Relaxed structures from a DFT study of Ir(C2H4)2Cp adsorbed on Ir(111) precovered with 1.2 (Cp) per nm²

They can include metastable forms and reference structures, such as a clean host or a free molecule. Learned potentials proposed many of the starting structures, and made any amorphous part.

A slab (C19H23Ir151), relaxed in rev-vdW-DF2 with the first 100 atoms held:
193
Lattice="13.643 0 0 -6.8215 11.8152 0 0 0 35" pbc="T T F"
Ir 1.364 0.788 6
Ir 4.093 0.788 6
Ir 6.821 0.788 6
Ir 9.55 0.788 6
Ir 12.279 0.788 6
Ir 0 3.151 6
Ir 2.729 3.151 6
Ir 5.457 3.151 6
Ir 8.186 3.151 6
Ir 10.914 3.151 6
Ir -1.364 5.514 6
Ir 1.364 5.514 6
Ir 4.093 5.514 6
Ir 6.822 5.514 6
Ir 9.55 5.514 6
Ir -2.729 7.877 6
Ir 0 7.877 6
Ir 2.729 7.877 6
Ir 5.457 7.877 6
Ir 8.186 7.877 6
Ir -4.093 10.24 6
Ir -1.364 10.24 6
Ir 1.364 10.24 6
Ir 4.093 10.24 6
Ir 6.822 10.24 6
Ir 0 0 8.228
Ir 2.729 0 8.228
Ir 5.457 0 8.228
Ir 8.186 0 8.228
Ir 10.914 0 8.228
Ir -1.364 2.363 8.228
Ir 1.364 2.363 8.228
Ir 4.093 2.363 8.228
Ir 6.822 2.363 8.228
Ir 9.55 2.363 8.228
Ir -2.729 4.726 8.228
Ir 0 4.726 8.228
Ir 2.729 4.726 8.228
Ir 5.457 4.726 8.228
Ir 8.186 4.726 8.228
Ir -4.093 7.089 8.228
Ir -1.364 7.089 8.228
Ir 1.364 7.089 8.228
Ir 4.093 7.089 8.228
Ir 6.821 7.089 8.228
Ir -5.457 9.452 8.228
Ir -2.729 9.452 8.228
Ir 0 9.452 8.228
Ir 2.729 9.452 8.228
Ir 5.457 9.452 8.228
Ir 0 1.575 10.456
Ir 2.729 1.575 10.456
Ir 5.457 1.575 10.456
Ir 8.186 1.575 10.456
Ir 10.914 1.575 10.456
Ir -1.364 3.938 10.456
Ir 1.364 3.938 10.456
Ir 4.093 3.938 10.456
Ir 6.822 3.938 10.456
Ir 9.55 3.938 10.456
Ir -2.729 6.301 10.456
Ir 0 6.301 10.456
Ir 2.729 6.301 10.456
Ir 5.457 6.301 10.456
Ir 8.186 6.301 10.456
Ir -4.093 8.665 10.456
Ir -1.364 8.665 10.456
Ir 1.364 8.665 10.456
Ir 4.093 8.665 10.456
Ir 6.821 8.665 10.456
Ir -5.457 11.027 10.456
Ir -2.729 11.027 10.456
Ir 0 11.027 10.456
Ir 2.729 11.027 10.456
Ir 5.457 11.027 10.456
Ir 1.364 0.788 12.684
Ir 4.093 0.788 12.684
Ir 6.821 0.788 12.684
Ir 9.55 0.788 12.684
Ir 12.279 0.788 12.684
Ir 0 3.151 12.684
Ir 2.729 3.151 12.684
Ir 5.457 3.151 12.684
Ir 8.186 3.151 12.684
Ir 10.914 3.151 12.684
Ir -1.364 5.514 12.684
Ir 1.364 5.514 12.684
Ir 4.093 5.514 12.684
Ir 6.822 5.514 12.684
Ir 9.55 5.514 12.684
Ir -2.729 7.877 12.684
Ir 0 7.877 12.684
Ir 2.729 7.877 12.684
Ir 5.457 7.877 12.684
Ir 8.186 7.877 12.684
Ir -4.093 10.24 12.684
Ir -1.364 10.24 12.684
Ir 1.364 10.24 12.684
Ir 4.093 10.24 12.684
Ir 6.822 10.24 12.684
Ir 2.724 0.007 14.893
Ir 5.461 0.004 14.891
Ir 10.912 0.002 14.916
Ir 13.63 0 14.901
Ir 1.357 2.38 14.918
Ir 4.088 2.376 14.901
Ir 6.825 2.366 14.898
Ir 9.564 2.352 14.91
Ir 12.266 2.36 14.919
Ir -2.728 4.732 14.9
Ir 0.014 4.721 14.913
Ir 2.724 4.73 14.917
Ir 5.45 4.73 14.901
Ir 8.187 4.737 14.901
Ir -1.37 7.082 14.906
Ir 1.379 7.079 14.915
Ir 4.079 7.088 14.92
Ir 6.824 7.085 14.904
Ir 9.549 7.083 14.911
Ir 0.008 9.449 14.892
Ir -2.728 9.45 14.89
Ir 2.73 9.461 14.916
Ir 5.451 9.458 14.903
Ir 8.181 9.45 14.893
Ir 1.383 11.806 14.909
Ir 8.147 1.59 17.047
Ir 2.731 1.535 17.058
Ir 0.015 1.576 17.06
Ir 5.463 1.568 17.073
Ir 4.122 3.92 17.147
Ir 6.822 3.931 17.074
Ir 9.546 3.931 17.053
Ir -1.38 3.952 17.071
Ir -0.038 6.321 17.055
Ir 5.49 6.315 17.061
Ir -4.092 8.701 17.071
Ir -1.362 8.674 17.069
Ir 1.336 8.674 17.073
Ir 4.099 8.65 17.061
Ir 6.829 8.664 17.068
Ir -5.45 11.027 17.072
Ir -2.727 11.037 17.079
Ir -0.028 11.017 17.073
Ir -2.74 6.3 17.188
Ir 8.187 6.298 17.197
Ir 5.486 11.008 17.158
Ir 10.92 1.6 17.275
Ir 1.347 3.919 17.273
Ir 2.735 6.324 17.276
Ir 2.701 11.007 17.271
C 3.617 4.21 19.195
C 4.962 11.308 19.2
C 11.587 0.973 19.279
C 10.181 1.275 19.315
C 2.238 3.638 19.274
C 1.273 4.703 19.318
C 3.423 5.691 19.277
C 2.018 5.994 19.319
C -3.331 6.327 19.262
C 8.786 6.291 19.273
C 3.582 10.736 19.277
C 2.615 11.799 19.314
H 12.357 1.629 19.686
H 2.06 2.637 19.67
H -2.836 5.449 19.703
H 8.338 5.372 19.675
H 4.2 6.346 19.675
H 3.399 9.738 19.68
H 1.619 11.712 19.749
H 9.756 2.179 19.753
H 4.393 3.761 19.826
H 0.28 4.617 19.761
H 1.595 6.897 19.761
H 5.734 10.864 19.842
C -2.989 7.636 19.892
C 8.383 7.567 19.95
H -1.966 8.021 19.921
C -4.145 8.483 19.936
H 7.342 7.894 19.986
H -4.168 9.567 20.03
Ir -4.081 7.371 21.789
H -1.421 6.674 21.979
H -2.008 9.111 22.09
H 7.308 5.92 22.208
C 7.709 6.825 22.677
C -2.142 7.028 22.721
H 7.01 7.665 22.706
C -2.482 8.401 22.773
H -2.212 6.409 23.616
C 8.751 6.707 23.641
H -2.832 8.847 23.707
H 9.11 5.71 23.91
H 8.856 7.456 24.432

A slab (C19H23Ir151), relaxed in rev-vdW-DF2 with the first 100 atoms held:
193
Lattice="13.643 0 0 -6.8215 11.8152 0 0 0 35" pbc="T T F"
Ir 1.364 0.788 6
Ir 4.093 0.788 6
Ir 6.821 0.788 6
Ir 9.55 0.788 6
Ir 12.279 0.788 6
Ir 0 3.151 6
Ir 2.729 3.151 6
Ir 5.457 3.151 6
Ir 8.186 3.151 6
Ir 10.914 3.151 6
Ir -1.364 5.514 6
Ir 1.364 5.514 6
Ir 4.093 5.514 6
Ir 6.822 5.514 6
Ir 9.55 5.514 6
Ir -2.729 7.877 6
Ir 0 7.877 6
Ir 2.729 7.877 6
Ir 5.457 7.877 6
Ir 8.186 7.877 6
Ir -4.093 10.24 6
Ir -1.364 10.24 6
Ir 1.364 10.24 6
Ir 4.093 10.24 6
Ir 6.822 10.24 6
Ir 0 0 8.228
Ir 2.729 0 8.228
Ir 5.457 0 8.228
Ir 8.186 0 8.228
Ir 10.914 0 8.228
Ir -1.364 2.363 8.228
Ir 1.364 2.363 8.228
Ir 4.093 2.363 8.228
Ir 6.822 2.363 8.228
Ir 9.55 2.363 8.228
Ir -2.729 4.726 8.228
Ir 0 4.726 8.228
Ir 2.729 4.726 8.228
Ir 5.457 4.726 8.228
Ir 8.186 4.726 8.228
Ir -4.093 7.089 8.228
Ir -1.364 7.089 8.228
Ir 1.364 7.089 8.228
Ir 4.093 7.089 8.228
Ir 6.821 7.089 8.228
Ir -5.457 9.452 8.228
Ir -2.729 9.452 8.228
Ir 0 9.452 8.228
Ir 2.729 9.452 8.228
Ir 5.457 9.452 8.228
Ir 0 1.575 10.456
Ir 2.729 1.575 10.456
Ir 5.457 1.575 10.456
Ir 8.186 1.575 10.456
Ir 10.914 1.575 10.456
Ir -1.364 3.938 10.456
Ir 1.364 3.938 10.456
Ir 4.093 3.938 10.456
Ir 6.822 3.938 10.456
Ir 9.55 3.938 10.456
Ir -2.729 6.301 10.456
Ir 0 6.301 10.456
Ir 2.729 6.301 10.456
Ir 5.457 6.301 10.456
Ir 8.186 6.301 10.456
Ir -4.093 8.665 10.456
Ir -1.364 8.665 10.456
Ir 1.364 8.665 10.456
Ir 4.093 8.665 10.456
Ir 6.821 8.665 10.456
Ir -5.457 11.027 10.456
Ir -2.729 11.027 10.456
Ir 0 11.027 10.456
Ir 2.729 11.027 10.456
Ir 5.457 11.027 10.456
Ir 1.364 0.788 12.684
Ir 4.093 0.788 12.684
Ir 6.821 0.788 12.684
Ir 9.55 0.788 12.684
Ir 12.279 0.788 12.684
Ir 0 3.151 12.684
Ir 2.729 3.151 12.684
Ir 5.457 3.151 12.684
Ir 8.186 3.151 12.684
Ir 10.914 3.151 12.684
Ir -1.364 5.514 12.684
Ir 1.364 5.514 12.684
Ir 4.093 5.514 12.684
Ir 6.822 5.514 12.684
Ir 9.55 5.514 12.684
Ir -2.729 7.877 12.684
Ir 0 7.877 12.684
Ir 2.729 7.877 12.684
Ir 5.457 7.877 12.684
Ir 8.186 7.877 12.684
Ir -4.093 10.24 12.684
Ir -1.364 10.24 12.684
Ir 1.364 10.24 12.684
Ir 4.093 10.24 12.684
Ir 6.822 10.24 12.684
Ir 2.72 0.005 14.905
Ir 5.458 0.003 14.888
Ir -1.354 2.357 14.891
Ir 1.37 2.376 14.912
Ir 4.091 2.386 14.908
Ir 6.82 2.365 14.891
Ir 9.553 2.36 14.896
Ir -2.724 4.725 14.896
Ir 0.018 4.713 14.921
Ir 2.731 4.724 14.92
Ir 5.441 4.72 14.921
Ir 8.183 4.728 14.898
Ir -1.356 7.085 14.898
Ir 1.38 7.08 14.907
Ir 4.094 7.088 14.928
Ir 6.819 7.105 14.921
Ir 9.548 7.09 14.891
Ir 0.01 9.446 14.896
Ir 2.745 9.444 14.907
Ir 8.165 9.442 14.909
Ir -2.73 9.451 14.889
Ir 5.461 9.451 14.919
Ir 1.372 11.811 14.897
Ir 4.114 11.807 14.92
Ir 6.813 11.804 14.912
Ir 2.737 1.535 17.055
Ir -0.022 1.588 17.073
Ir 5.48 1.558 17.07
Ir 8.184 1.576 17.082
Ir 10.908 1.598 17.078
Ir -1.387 3.933 17.078
Ir 6.847 3.92 17.078
Ir 9.55 3.938 17.089
Ir -2.731 6.302 17.08
Ir -0.034 6.322 17.059
Ir 5.5 6.277 17.051
Ir 8.214 6.288 17.077
Ir -4.065 8.653 17.071
Ir -1.369 8.67 17.08
Ir 1.349 8.672 17.077
Ir 4.073 8.669 17.148
Ir -5.418 11.042 17.055
Ir -2.721 11.022 17.071
Ir -0.005 11.031 17.079
Ir 2.693 11.048 17.057
Ir 2.714 6.317 17.151
Ir 1.329 3.93 17.274
Ir 4.125 3.925 17.278
Ir 6.849 8.644 17.275
Ir 5.447 11.061 17.273
C 2.718 5.73 19.202
C 4.584 8.953 19.2
C 1.985 3.45 19.319
C 3.474 3.453 19.319
C 1.537 4.814 19.283
C 3.908 4.824 19.281
C 5.962 8.377 19.277
C 6.931 9.44 19.314
C 4.784 10.433 19.281
C 6.189 10.731 19.317
H 1.182 8.816 19.601
H 0.58 5.147 19.687
H 4.862 5.159 19.691
H 6.152 7.383 19.686
H 4.013 11.091 19.684
H 1.415 2.629 19.755
H 4.048 2.638 19.762
H 2.707 6.616 19.849
H 3.809 8.524 19.847
H 7.925 9.347 19.754
H 6.612 11.635 19.755
H 6.223 0.519 19.927
H -2.925 10.995 19.893
H -0.316 7.337 20.14
H -2.07 7.832 20.075
H 1.583 10.52 20.123
C 1.194 9.543 20.432
C -1.146 7.828 20.663
C 5.744 0.064 20.795
C -2.305 11.166 20.774
Ir -0.642 9.728 21.457
C 1.35 9.1 21.788
H 1.446 8.025 21.984
C 6.261 0.043 22.139
C -1.202 7.785 22.096
C -2.542 10.671 22.102
H -3.409 10.094 22.415
H 7.178 0.525 22.471
H 1.897 9.72 22.505
H -2.178 7.785 22.59
H -0.434 7.248 22.658
C -1.482 11.137 22.965
H -1.412 10.991 24.039

A slab (C19H23Ir151), relaxed in rev-vdW-DF2 with the first 100 atoms held:
193
Lattice="13.643 0 0 -6.8215 11.8152 0 0 0 35" pbc="T T F"
Ir 1.364 0.788 6
Ir 4.093 0.788 6
Ir 6.821 0.788 6
Ir 9.55 0.788 6
Ir 12.279 0.788 6
Ir 0 3.151 6
Ir 2.729 3.151 6
Ir 5.457 3.151 6
Ir 8.186 3.151 6
Ir 10.914 3.151 6
Ir -1.364 5.514 6
Ir 1.364 5.514 6
Ir 4.093 5.514 6
Ir 6.822 5.514 6
Ir 9.55 5.514 6
Ir -2.729 7.877 6
Ir 0 7.877 6
Ir 2.729 7.877 6
Ir 5.457 7.877 6
Ir 8.186 7.877 6
Ir -4.093 10.24 6
Ir -1.364 10.24 6
Ir 1.364 10.24 6
Ir 4.093 10.24 6
Ir 6.822 10.24 6
Ir 0 0 8.228
Ir 2.729 0 8.228
Ir 5.457 0 8.228
Ir 8.186 0 8.228
Ir 10.914 0 8.228
Ir -1.364 2.363 8.228
Ir 1.364 2.363 8.228
Ir 4.093 2.363 8.228
Ir 6.822 2.363 8.228
Ir 9.55 2.363 8.228
Ir -2.729 4.726 8.228
Ir 0 4.726 8.228
Ir 2.729 4.726 8.228
Ir 5.457 4.726 8.228
Ir 8.186 4.726 8.228
Ir -4.093 7.089 8.228
Ir -1.364 7.089 8.228
Ir 1.364 7.089 8.228
Ir 4.093 7.089 8.228
Ir 6.821 7.089 8.228
Ir -5.457 9.452 8.228
Ir -2.729 9.452 8.228
Ir 0 9.452 8.228
Ir 2.729 9.452 8.228
Ir 5.457 9.452 8.228
Ir 0 1.575 10.456
Ir 2.729 1.575 10.456
Ir 5.457 1.575 10.456
Ir 8.186 1.575 10.456
Ir 10.914 1.575 10.456
Ir -1.364 3.938 10.456
Ir 1.364 3.938 10.456
Ir 4.093 3.938 10.456
Ir 6.822 3.938 10.456
Ir 9.55 3.938 10.456
Ir -2.729 6.301 10.456
Ir 0 6.301 10.456
Ir 2.729 6.301 10.456
Ir 5.457 6.301 10.456
Ir 8.186 6.301 10.456
Ir -4.093 8.665 10.456
Ir -1.364 8.665 10.456
Ir 1.364 8.665 10.456
Ir 4.093 8.665 10.456
Ir 6.821 8.665 10.456
Ir -5.457 11.027 10.456
Ir -2.729 11.027 10.456
Ir 0 11.027 10.456
Ir 2.729 11.027 10.456
Ir 5.457 11.027 10.456
Ir 1.364 0.788 12.684
Ir 4.093 0.788 12.684
Ir 6.821 0.788 12.684
Ir 9.55 0.788 12.684
Ir 12.279 0.788 12.684
Ir 0 3.151 12.684
Ir 2.729 3.151 12.684
Ir 5.457 3.151 12.684
Ir 8.186 3.151 12.684
Ir 10.914 3.151 12.684
Ir -1.364 5.514 12.684
Ir 1.364 5.514 12.684
Ir 4.093 5.514 12.684
Ir 6.822 5.514 12.684
Ir 9.55 5.514 12.684
Ir -2.729 7.877 12.684
Ir 0 7.877 12.684
Ir 2.729 7.877 12.684
Ir 5.457 7.877 12.684
Ir 8.186 7.877 12.684
Ir -4.093 10.24 12.684
Ir -1.364 10.24 12.684
Ir 1.364 10.24 12.684
Ir 4.093 10.24 12.684
Ir 6.822 10.24 12.684
Ir 8.178 0 14.901
Ir -1.358 2.363 14.895
Ir 1.374 2.361 14.894
Ir 4.101 2.372 14.908
Ir 6.818 2.38 14.912
Ir 9.547 2.367 14.887
Ir -2.732 4.733 14.897
Ir 0.001 4.727 14.898
Ir 2.749 4.713 14.917
Ir 5.458 4.723 14.919
Ir 8.17 4.717 14.917
Ir -4.092 7.096 14.909
Ir -1.362 7.107 14.916
Ir 1.366 7.089 14.896
Ir 4.102 7.079 14.908
Ir 6.823 7.08 14.908
Ir -5.446 9.445 14.907
Ir -0.016 9.444 14.907
Ir 2.728 9.448 14.897
Ir 5.464 9.443 14.892
Ir -2.726 9.454 14.918
Ir -6.814 11.809 14.896
Ir -4.072 11.808 14.922
Ir -1.376 11.81 14.917
Ir 4.095 11.813 14.89
Ir -0.006 1.575 17.084
Ir 2.703 1.581 17.074
Ir 5.461 1.561 17.052
Ir 8.215 1.563 17.073
Ir 10.914 1.568 17.076
Ir -1.366 3.931 17.087
Ir 1.343 3.931 17.076
Ir 9.571 3.923 17.075
Ir -2.722 6.261 17.063
Ir 0.012 6.29 17.078
Ir 2.698 6.321 17.059
Ir 5.458 6.336 17.148
Ir 8.212 6.308 17.064
Ir 1.386 8.656 17.073
Ir 4.09 8.681 17.08
Ir 6.811 8.678 17.08
Ir -5.494 11.045 17.063
Ir 0.041 11.047 17.054
Ir 2.733 11.03 17.083
Ir 5.452 11.024 17.075
Ir -4.119 8.65 17.152
Ir 4.06 3.935 17.275
Ir 6.853 3.933 17.276
Ir -1.344 8.639 17.27
Ir -2.742 11.051 17.272
C 5.456 5.748 19.196
C -3.602 8.938 19.199
C 4.711 3.471 19.319
C 6.201 3.47 19.319
C 4.271 4.839 19.275
C 6.641 4.839 19.277
C -2.221 8.368 19.277
C -1.257 9.434 19.315
C -3.408 10.42 19.277
C -2.003 10.723 19.316
H 3.316 5.183 19.677
H 7.597 5.179 19.678
H -2.035 7.37 19.677
H -0.26 9.348 19.748
H -4.183 11.073 19.681
H 4.138 2.656 19.764
H 6.776 2.654 19.758
H 5.453 6.642 19.831
H -4.373 8.494 19.839
H -1.578 11.625 19.757
H 12.883 0.136 20.175
C 12.809 1.22 20.214
H 10.578 1.567 20.225
H 1.312 1.873 20.217
C 0.256 2.134 20.227
H -2.415 4.213 20.238
C 11.584 1.981 20.269
C -1.719 3.38 20.266
C -0.284 3.461 20.313
H 0.299 4.38 20.321
Ir -1.002 2.406 22.159
H 11.282 0.119 22.692
H 0.333 4.644 22.956
H 10.097 2.292 23.128
C 11.756 0.871 23.33
H 1.458 2.434 23.369
C -0.205 3.858 23.492
C 11.087 2.119 23.559
C 0.433 2.595 23.715
H 12.401 0.448 24.103
H -0.924 4.239 24.221
H 11.245 2.635 24.512
H 0.182 2.029 24.617

A slab (C19H23Ir151), relaxed in rev-vdW-DF2 with the first 100 atoms held:
193
Lattice="13.643 0 0 -6.8215 11.8152 0 0 0 35" pbc="T T F"
Ir 1.364 0.788 6
Ir 4.093 0.788 6
Ir 6.821 0.788 6
Ir 9.55 0.788 6
Ir 12.279 0.788 6
Ir 0 3.151 6
Ir 2.729 3.151 6
Ir 5.457 3.151 6
Ir 8.186 3.151 6
Ir 10.914 3.151 6
Ir -1.364 5.514 6
Ir 1.364 5.514 6
Ir 4.093 5.514 6
Ir 6.822 5.514 6
Ir 9.55 5.514 6
Ir -2.729 7.877 6
Ir 0 7.877 6
Ir 2.729 7.877 6
Ir 5.457 7.877 6
Ir 8.186 7.877 6
Ir -4.093 10.24 6
Ir -1.364 10.24 6
Ir 1.364 10.24 6
Ir 4.093 10.24 6
Ir 6.822 10.24 6
Ir 0 0 8.228
Ir 2.729 0 8.228
Ir 5.457 0 8.228
Ir 8.186 0 8.228
Ir 10.914 0 8.228
Ir -1.364 2.363 8.228
Ir 1.364 2.363 8.228
Ir 4.093 2.363 8.228
Ir 6.822 2.363 8.228
Ir 9.55 2.363 8.228
Ir -2.729 4.726 8.228
Ir 0 4.726 8.228
Ir 2.729 4.726 8.228
Ir 5.457 4.726 8.228
Ir 8.186 4.726 8.228
Ir -4.093 7.089 8.228
Ir -1.364 7.089 8.228
Ir 1.364 7.089 8.228
Ir 4.093 7.089 8.228
Ir 6.821 7.089 8.228
Ir -5.457 9.452 8.228
Ir -2.729 9.452 8.228
Ir 0 9.452 8.228
Ir 2.729 9.452 8.228
Ir 5.457 9.452 8.228
Ir 0 1.575 10.456
Ir 2.729 1.575 10.456
Ir 5.457 1.575 10.456
Ir 8.186 1.575 10.456
Ir 10.914 1.575 10.456
Ir -1.364 3.938 10.456
Ir 1.364 3.938 10.456
Ir 4.093 3.938 10.456
Ir 6.822 3.938 10.456
Ir 9.55 3.938 10.456
Ir -2.729 6.301 10.456
Ir 0 6.301 10.456
Ir 2.729 6.301 10.456
Ir 5.457 6.301 10.456
Ir 8.186 6.301 10.456
Ir -4.093 8.665 10.456
Ir -1.364 8.665 10.456
Ir 1.364 8.665 10.456
Ir 4.093 8.665 10.456
Ir 6.821 8.665 10.456
Ir -5.457 11.027 10.456
Ir -2.729 11.027 10.456
Ir 0 11.027 10.456
Ir 2.729 11.027 10.456
Ir 5.457 11.027 10.456
Ir 1.364 0.788 12.684
Ir 4.093 0.788 12.684
Ir 6.821 0.788 12.684
Ir 9.55 0.788 12.684
Ir 12.279 0.788 12.684
Ir 0 3.151 12.684
Ir 2.729 3.151 12.684
Ir 5.457 3.151 12.684
Ir 8.186 3.151 12.684
Ir 10.914 3.151 12.684
Ir -1.364 5.514 12.684
Ir 1.364 5.514 12.684
Ir 4.093 5.514 12.684
Ir 6.822 5.514 12.684
Ir 9.55 5.514 12.684
Ir -2.729 7.877 12.684
Ir 0 7.877 12.684
Ir 2.729 7.877 12.684
Ir 5.457 7.877 12.684
Ir 8.186 7.877 12.684
Ir -4.093 10.24 12.684
Ir -1.364 10.24 12.684
Ir 1.364 10.24 12.684
Ir 4.093 10.24 12.684
Ir 6.822 10.24 12.684
Ir 2.731 0.011 14.908
Ir 5.463 0.021 14.92
Ir 8.194 0.003 14.905
Ir 10.918 0.001 14.919
Ir 1.371 2.358 14.911
Ir 4.099 2.364 14.919
Ir 6.81 2.355 14.915
Ir 9.568 2.356 14.922
Ir 12.27 2.351 14.911
Ir -2.724 4.718 14.889
Ir 0.006 4.719 14.898
Ir 2.748 4.719 14.914
Ir 5.447 4.713 14.908
Ir 8.181 4.72 14.903
Ir -4.092 7.091 14.89
Ir -1.361 7.089 14.889
Ir 1.369 7.089 14.894
Ir 4.095 7.088 14.897
Ir 6.82 7.088 14.897
Ir -5.46 9.459 14.893
Ir -2.728 9.46 14.9
Ir 0.005 9.457 14.89
Ir 2.737 9.463 14.905
Ir 5.461 9.473 14.921
Ir 6.809 11.813 14.914
Ir 0.022 1.596 17.054
Ir 8.176 1.585 17.056
Ir -1.364 3.972 17.079
Ir 1.332 3.963 17.061
Ir 6.857 3.967 17.055
Ir 9.554 3.969 17.077
Ir -2.728 6.305 17.078
Ir -0.008 6.309 17.079
Ir 2.725 6.321 17.077
Ir 5.465 6.323 17.077
Ir 8.193 6.307 17.085
Ir 4.094 8.625 17.062
Ir 6.844 8.65 17.08
Ir -4.09 8.658 17.081
Ir -1.361 8.653 17.073
Ir 1.35 8.655 17.081
Ir -5.442 11.003 17.075
Ir -2.729 10.984 17.067
Ir 0.005 11.008 17.072
Ir 2.704 1.56 17.152
Ir 2.702 11.008 17.152
Ir 5.475 1.552 17.274
Ir 10.906 1.607 17.275
Ir 4.083 3.971 17.263
Ir 5.477 11.001 17.273
C 3.216 1.866 19.2
C 3.214 11.306 19.199
C 10.237 0.972 19.277
C 4.595 1.295 19.283
C 11.643 1.269 19.316
C 5.557 2.362 19.317
C 3.408 3.348 19.274
C 4.812 3.652 19.312
C 4.592 10.729 19.277
C 5.561 11.791 19.316
H 4.782 0.303 19.696
H 9.471 1.635 19.683
H 2.638 4.009 19.676
H 5.232 4.56 19.745
H 4.774 9.73 19.677
H 2.446 1.421 19.843
H 12.067 2.174 19.753
H 6.55 2.279 19.759
H 1.959 8.095 19.826
H -1.675 9.891 19.808
H 2.441 10.866 19.841
H 6.555 11.696 19.755
H 0.686 5.736 19.85
H -2.397 6.543 19.994
H -3.009 8.255 20.17
H 0.042 10.33 20.244
C -2.462 7.429 20.64
C -0.899 9.877 20.581
C 0.881 6.358 20.724
C 1.547 7.611 20.713
Ir -0.586 7.978 21.468
C -1.265 9.912 21.97
C 0.452 6.103 22.071
C -2.502 7.283 22.065
C 1.553 8.134 22.056
H -2.328 9.961 22.231
H -0.084 5.218 22.404
H 2.015 9.066 22.373
H -2.448 6.282 22.505
H -3.078 7.99 22.667
H -0.619 10.422 22.692
C 0.906 7.18 22.914
H 0.803 7.244 23.993
